First-principles data

aqueous conversion of [Cr(C3H3O4)(H2O)4]²⁺ (octahedral, quartet, ligand bound by 2 carboxyl O, protonated at carboxyl O) to [Cr(C3H3O4)(H2O)5]²⁺ (octahedral, quartet, ligand bound by 1 carboxyl O, protonated at carboxyl O), balanced by liquid water; ligand, in any protonation state: malonate by ωB97M-V/SMD//B3LYP-D4 with no outer waters (remark: not checked against measurements) => standard ΔG at 25 °C -1.9 kJ/mol
SiO2(101) (α-cristobalite, 4.9 single silanols/nm²), band of the umbrella of CH3 bonded to O (3 modes per cell) at the reacting site before the step O-Hf(OMe)3* → O-HfH(OMe)2* + H2C=O (earlier: Hf(OMe)4 monomer binds at O-H and loses OMe as MeOH), cell area 1.6 nm² by r2SCAN+rVV10 (remark: not checked against measurements) => IR intensity per cell with the field normal to the surface 0.5 km/mol
galena (PbS) [Fm-3m], Ge on S's site by r2SCAN+rVV10 => QTAIM charge of the Ge atom with the defect in the -1 charge state -0.74 e, QTAIM charge of the Ge atom with the defect in the -2 charge state -0.88 e
H transfer to the surface, Mo((CH3)3CN)2(N(CH3)2)2* → Mo(CH3C(CH2)(CH3)N)((CH3)3CN)(N(CH3)2)2* + H*, on the (321) surface of molybdenum carrying 5.4 preadsorbed CH3 per nm², surface cell area 1.67 nm² by harmonic transition-state theory on RPBE//rev-vdW-DF2 (remark: the layer rearranges into a higher form than its reference, and a lower one may exist; the search may have missed a lower arrangement of the layer; may be too fast, as any rise to the separated fragments isn't counted) => decadic logarithm of the reactive sticking coefficient at 300 °C in the absence of blocking by the layer -50.0
a-InGaZnO (In:Ga:Zn = 1:1:4), O atom (bonded to 1 In and 3 Zn at 1.95 to 2.21 Å), defect-free, melt-quenched sample 6 by r2SCAN with semicore states (remark: such values missed their lab check; a learned potential made the glass) => ¹⁷O quadrupole coupling C_Q (eQV_zz/h) -1.88 MHz
transition state for diffusion of H into the Si-terminated C49-TiSi2(021) surface, axes a < c < b, the most weakly bound atom of an adsorbed layer of 9.8 H atoms/nm² (8 per cell), with the others left on the surface, between its most stable site up to 2.37 Å deep and that 2.37 to 4.73 Å deep by rev-vdW-DF2 (remark: the real surface would probably be partly covered by its own adatoms; the saddle leads to a state with another adatom moved) => perpendicular height of hydrogen measured from the outermost atoms of the clean surface -3.40 Å, shortest d(H–Si) 1.73 Å, shortest d(H–Ti) 1.78 Å, distance from H to its nearest H neighbor in the adlayer 3.64 Å, AIM atomic charge q_H -0.56 e
intermediate in the gas-phase formation of CuH(CH3)I from CuI and CH4 via oxidative addition, S = 0, new bonds formed and old bonds not yet broken by r2SCAN-D4//ωB97X-D3(BJ) (remark: not checked against measurements) => enthalpy minus the summed enthalpies of the isolated reactants, all at 298 K -73.2 kJ/mol
hexagonal La2O3, Zr_La-N_O associate, charge +3, spin 1/2, on the O site with 4 La at a mean 2.39 Å, about C1 symmetry, nucleus: O with 1 Zr at 2.17 Å and 3 La at 2.38 to 2.47 Å, 2.81 Å from the atom with the most spin by PBEsol on HSE06 geometries => Fermi contact hyperfine coupling a_iso of ¹⁷O -6.19 MHz, ¹⁷O dipolar hyperfine coupling T (A∥ = a_iso + 2T) -4.39 MHz, ¹⁷O quadrupole coupling constant 0.94 MHz, atomic spin population (Voronoi partitioning) 0.028 electrons